DFT results

4H-SiC in P63mc, Cl on C's site next to interstitial H, on the quasi-cubic site of C, net spin 1 μB at charge +1 and 0 μB at charge 0, in a metastable form at charge 0
functional: DFT (r2SCAN)
remark: depends on the cell's size; such values missed their lab check
PL FWHM (0 K, hole capture, initial charge 0): 0.44 eV

Si-I, S on a lattice site complexed with Bi on a lattice site, μ_tot(q = +1) = 0 μB, μ_tot(q = 0) = 1 μB
functional: DFT (r2SCAN)
remark: it has rearranged away from the named sites; depends on the cell's size; such values missed their lab check
PL FWHM (0 K, hole capture, initial charge 0): 0.08 eV

baddeleyite-type HfO2, O vacancy defect complexed with a substitutional Ti impurity at the Hf site, O site type: 3 × Hf at mean 2.08 Å, spin polarization 0 μB at q = +2 and 1 μB at q = +1
functional: hybrid DFT (HSE06)
remark: the host also self-traps holes; such values missed their lab check
PL FWHM (0 K, hole capture, initial charge +1): 0.56 eV

β-Si3N4 in P63/m, Hf on Si's site next to interstitial O, net spin 1 μB at charge -1 and 0 μB at charge -2, in a metastable form at charge -2
functional: hybrid DFT (HSE06)
remark: one charge is never the lowest (negative U); such values missed their lab check
spectral width of the emission at T = 0 K (e⁻ capture, initial q = -1): 0.67 eV
PL FWHM (0 K, hole capture, initial charge -2): 0.50 eV